DFT results

## Mg₅Se₂Te₃ (space group Cm)
GGA-PBE results
heat of formation: -1.01 eV atom⁻¹

## GaBe₂N₂Cl (space group P6̄m2)
MS2 results
heat of formation: -0.49 eV atom⁻¹

## Zn₃CdSeTe₃ (space group Pmm2)
MACE-MPA-0 (machine-learned potential) results
heat of formation: -0.54 eV atom⁻¹

## MgZnO2 (space group P3m1), P3m1 order with 12% unlike pairs
r²SCAN results
remark: doubtful: it includes the strain energy of another functional's geometry
heat of formation: -2.29 eV atom⁻¹

## Ag₂GaAlO₄ (silver gallium aluminum oxide) (space group P6̄m2)
MACE-MPA-0+D3(BJ) (machine-learned potential) results
heat of formation: -1.77 eV atom⁻¹

## Co₂CO (space group P6̄m2)
MS2 results
remark: doubtful: it includes the strain energy of another functional's geometry
heat of formation: -0.21 eV atom⁻¹

## cubic CoSe2 (space group Pa-3)
revTPSS results
remark: doubtful: it includes the strain energy of another functional's geometry
heat of formation: -0.30 eV atom⁻¹
lab value: formation enthalpy -105.5 kJ/mol, or -0.3645 eV/atom (298.15 K, selected mean of calorimetric and electrochemical cell values)

## Cd₃GaN (cadmium gallium nitride) (space group Pm3̄m)
RPBE results
heat of formation: 0.44 eV atom⁻¹

## TiSi₂O₆ (space group C2)
vdW-DF-C09 results
heat of formation: -2.92 eV atom⁻¹

## rutile-type WO₂
DFT-LDA results
heat of formation: -2.32 eV atom⁻¹
lab value: WO2 (P21/c): formation enthalpy -570 kJ/mol, or -1.97 eV/atom (298 K)

## ZnMg₃ intermetallic (space group P6₃/mmc)
SevenNet-l3i5 (machine-learned potential) results
heat of formation: -0.03 eV atom⁻¹

## MgMnNi2Cu2 (space group Cmc21)
GGA-PBE results
heat of formation: -0.05 eV atom⁻¹